First-principles data

formula	case	theory	Wiberg bond order from V to F	lowest Wiberg bond order from V to hydroxide	highest Wiberg bond order from V to hydroxide	Wiberg bond order from V to water
aqueous [VF(OH)3(H2O)]⁻	trigonal bipyramidal, triplet	ωB97M-V/SMD//B3LYP-D4 with no outer waters	0.41	0.66	0.67	0.22